DFT results

formula  case  method  remark  peak binding force on the escaping fragment [eV/Å]  Δz of the departing fragment at the maximum restoring force [angstrom]
HfO2(-111) (monoclinic, fluorinated, 18.3 F/nm²)  recoil ejection of HfF from the surface, kick along the outward normal to the group HfF as a whole with ligands that it shared with its neighbours, which has 3 Hf-O, 3 Hf-F and 1 F-Hf bonds to the surface and whose Hf lies 2.23 Å below the highest atom, 1.31 nm² cell at 0 K, one trajectory after a recoil of 22.28 eV, the departing fragment being the kicked atoms with any ligands that hung on them, less any that have broken away  r2SCAN molecular dynamics  -  7.09  2.79
initially bare Mo(110), then modified (added H: 3.6 per nm²)  recoil ejection of MoH from the surface, kick along the outward normal to the group MoH as a whole with ligands that it shared with its neighbours, which has 10 Mo-Mo and 2 H-Mo bonds to the surface and whose Mo lies 1.07 Å below the highest atom, 0.84 nm² cell at 0 K, one trajectory after a recoil of 8.011 eV, the departing fragment being the kicked atoms with any ligands that hung on them, less any that have broken away  r2SCAN molecular dynamics  -  2.93  0.54
α-quartz SiO2(0001) with 9.7 F per nm²  recoil ejection of SiF2 from the surface, kick along the outward normal to the group SiF2 as a whole, which has 2 Si-O bonds to the surface and whose Si lies 1.29 Å below the highest atom, 1.44 nm² cell at 0 K, one trajectory after a recoil of 17.83 eV, the departing fragment being the kicked atoms with any ligands that hung on them, less any that have broken away  r2SCAN molecular dynamics  may be off, as the trajectory didn't conserve energy well  9.44  1.14